We ran PBEsol ΔSCF on HSE06 geometries on an O atom (bonded to 2 Al at 1.81 to 1.90 Å and 1 Ga at 1.87 Å; 2.7 Å from the defect's centre; 0.8 Å into the amorphous Al2O3 from the interface at the Ga face (0001) of GaN) at an O vacancy (charge 0; 0.8 Å into the amorphous Al2O3 from the interface at the Ga face (0001) of GaN) in a stack of GaN(0001) with an overlayer of Al₂O₃ (remark: atoms' shifts narrowly missed their lab check; one small model of the interface; the glass has partly ordered) and found that its O 1s XPS peak shift toward higher binding energy from the average position inside the amorphous Al₂O₃ before the defect is introduced is -0.82 eV, its O 1s core-level shift in the initial-state approximation, relative to the average for atoms inside the amorphous Al₂O₃ in the absence of the defect is -0.16 eV and its O 1s final-state shift, referenced to the mean peak position in the interior of the pristine amorphous Al₂O₃ is -0.66 eV.
We ran r2SCAN+rVV10 with HSE06 band edges on a C-for-Zn substitution (C_Zn) in sphalerite zinc telluride (optimal growth conditions for doping, C at 0 eV and Zn at -1.07 eV on a chemical-potential scale where the pure elements are 0) (remark: not checked against measurements) and found that its E_f(q = +2, EF = E_VBM) is 4.12 eV, its E_f(q = +1, EF = E_VBM) is 4.23 eV, its E_f(q = 0, EF = E_VBM) is 4.76 eV, its E_f(q = -1, EF = E_VBM) is 6.53 eV, its E_f(q = -2, EF = E_VBM) is 8.11 eV and its formation energy (EF = Eg/2) is 4.76 eV.